Computed values

InGaTeSe in Pnma, #62 by r²SCAN -> shear modulus 11 GPa, Young's modulus E 27 GPa
Ca3ZnC in Pm-3m by r²SCAN -> shear modulus 28 GPa, Young's modulus E 69 GPa
TlRh2O4 in R-3m by r²SCAN -> shear modulus 30 GPa, Young's modulus E 81 GPa
Hf₃Zr₂TaC₄N₂ in Pmma, #51 by GGA-PBEsol -> shear modulus 198 GPa, Young's modulus E 478 GPa
HfCl₂ in P6₃/mmc, #194 by r2SCAN+rVV10 -> shear modulus 27 GPa, Young's modulus E 68 GPa
BaSrCoUO₆ in P1̄, #2 by r2SCAN+U -> shear modulus 43 GPa, Young's modulus E 116 GPa
Sn₅Te₆ in C2/m, #12 by r²SCAN -> shear modulus 16 GPa, Young's modulus E 42 GPa
K₄PtO₅ in C2, #5 by r²SCAN -> shear modulus 16 GPa, Young's modulus E 41 GPa
Cu₅GaRuV₆O₂₃ in P2₁, #4 by r2SCAN+U+rVV10 -> shear modulus 45 GPa, Young's modulus E 117 GPa
FeSi₂₂O₄₄(PO₄) in P1, #1 by r²SCAN -> shear modulus 41 GPa, Young's modulus E 90 GPa
Th₃Pd₂₀Ge₆ in Fm3̄m, #225 by r²SCAN -> shear modulus 32 GPa, Young's modulus E 91 GPa
LiMgSb in P6₃mc, #186 by r2SCAN+rVV10 -> shear modulus 20 GPa, Young's modulus E 51 GPa
YBiMg₂O₆ in R3, #146 by r²SCAN -> shear modulus 74 GPa, Young's modulus E 186 GPa
CuMgTeSe₃O₁₀ in P1, #1 by r2SCAN+U+rVV10 -> shear modulus 21 GPa, Young's modulus E 52 GPa
NdCoOsSi₂ in I4̄m2, #119 by r²SCAN -> shear modulus 99 GPa, Young's modulus E 243 GPa
CuVMoTeO₈ in P1̄, #2 by r²SCAN -> shear modulus 18 GPa, Young's modulus E 45 GPa